* cubic Mo (molybdenum) (Im-3m), substitutional In on the Mo site at the 1/2⟨111⟩ 71° mixed dislocation, b = 1/2⟨111⟩, ξ ∥ ⟨111⟩, (110) glide plane, defect repeated periodically every 8.1 Å along the line: r2SCAN on PBEsol geometries (remark: this method missed its lab check in other metals) defect–dislocation binding energy, positive for attraction 0.90 eV
* wurtzite AlN with Ca on 16.7% of the cation sites and Si on 16.7% of the cation sites, stress-free, one quasi-random Al32Ca8Si8N48 cell: GGA-PBEsol (remark: not checked against measurements) a-axis length 3.187 Å, cell parameter c 5.080 Å
* wurtzite AlN doped with 25% Sc on the cation sites, (0001) film, biaxial strain ε = +3%, one Al36Sc12N48 quasirandom cell, no domain walls: LDA (remark: not checked against measurements) d33,f along the film normal 24.90 pm/V
* m-zirconium dioxide, aluminum on the zirconium site, charge 0, spin 1/2, about C1 symmetry, nucleus: O with 3 Zr at 2.03 to 2.18 Å, 2.98 Å from the atom with the most spin: r2SCAN on HSE06 geometries (remark: a lower, rearranged state exists) ¹⁷O quadrupolar coupling constant CQ -0.98 MHz, ∫(ρ↑ − ρ↓) dV over the atom's Voronoi cell 0.026 electrons